Simulation summary

- TaW$_3$ (P4/nmm, tetragonal): DFT-LDA V/N 15.8 Å3/atom
- Li5Ag3 (Cmmm): AM05 density of states within about 0.2 eV of the Fermi energy 0.351 states/eV per atom
- Rb$_3$TeF (Pm-3m, cubic), biaxially strained by +3% in the (001) plane: DD-r²SCANH+SOC computed minimum direct energy gap 3.700 eV
- Ga$_4$BP$_4$Sb (R3m, rhombohedral), under 6 GPa pressure: HSE06 hybrid DFT density of states within about 0.2 eV of the Fermi energy 0.078 states/eV per atom
- K$_2$TeCl$_4$ (I4/mmm, tetragonal): DFT (PBEsol) frequency of the lowest Γ-point optical mode (negative values denote imaginary frequencies) 48.22 1/cm, average high-frequency dielectric constant 3.174, directionally averaged long-wavelength refractive index 1.782, extraordinary minus ordinary refractive index -0.292
- ScIn$_3$O$_6$ (R3, rhombohedral): r²SCAN+rVV10 E$_f$ -2.38 eV atom⁻¹
- ScCu$_4$Au (F-43m, cubic), same cell size and shape as ScNi$_4$Au: r2SCAN meta-GGA frequency of the lowest Γ-point optical mode (negative values denote imaginary frequencies) 107.9 1/cm
- Zr$_3$RhGa$_5$ (P-62m, hexagonal): DFT (PBEsol) room-temperature resistivity 46.7 μΩ·cm
- Lu$_2$IClBr$_4$ (P1, triclinic): HSE06+D3(BJ) V/N 32.9 Å3/atom
- Sr$_3$SSe$_2$ (P-3m1, trigonal): r2SCAN meta-GGA E$_f$ -2.41 eV atom⁻¹
- Cd2MnS3 (P63mc): r2SCAN meta-GGA (remark: not the ground state) V/N 24.3 Å3/atom
- Sr$_2$CaZr$_3$N$_6$ (C2/m, monoclinic): PET-OMat-S (machine-learned potential) bulk modulus B 149 GPa
- CaCu2GaSi (I4mm): LAK E$_f$ -0.31 eV atom⁻¹
- HfSeH$_2$ (R3m, rhombohedral), biaxially strained by -2.25% in the (0001) plane: DFT (PBEsol) (remark: without LO-TO splitting) highest-frequency Γ mode without LO–TO splitting 1489 1/cm
- CTe2 (Pa-3), at 3 GPa: r²SCAN+D3(BJ) frequency of the lowest Γ-point optical mode (negative values denote imaginary frequencies) 25.58 1/cm
- Nb$_3$MoS$_5$Se$_3$ (P3m1, trigonal): PBEsol+DMFT maximum long-time d-shell magnetic moment in the paramagnetic phase 0.244 Bohr magnetons, highest instantaneous on-site magnetic moment of the d electrons 1.755 Bohr magnetons, quasiparticle mass enhancement 1/Z 1.159
- PbZn3Se3Te (P3m1): DFT-LDA average electron effective mass 0.73 m_0
- ZrTi$_2$RuN$_4$ (R3m, rhombohedral): PET-OMAD-S (machine-learned potential) V/N 9.9 Å3/atom
- Hf$_3$Ta$_2$NbC$_6$ (P-3m1, trigonal), same cell size and shape as Ti$_3$Ta$_2$NbC$_6$: HSE12+SOC computed E$_{gap}$ 0.00 eV
- C54 titanium digermanide: vdW-DF2 computed E$_{gap}$ 0.00 eV; vs measured: band gap 0 eV (metallic, no gap)
- LaRu$_2$SiAs (I4mm, tetragonal), biaxially strained by -0.5% in the (001) plane: HSE06 hybrid DFT (remark: without LO-TO splitting) highest-frequency Γ mode without LO–TO splitting 383 1/cm
- SrCaMgS3 (C2/c), on the lattice of SrCaMgSe3: PET-OMat-S (machine-learned potential) frequency of the lowest Γ-point optical mode (negative values denote imaginary frequencies) -143.8 1/cm
- TiV$_2$S$_4$Se$_2$ (P-3m1, trigonal): HISS computed E$_{gap}$ 0.00 eV
- cubic CaSiF₆ (calcium fluorosilicate) (Fm3̄m): SevenNet-0 (machine-learned potential) frequency of the lowest Γ-point optical mode (negative values denote imaginary frequencies) 19.08 1/cm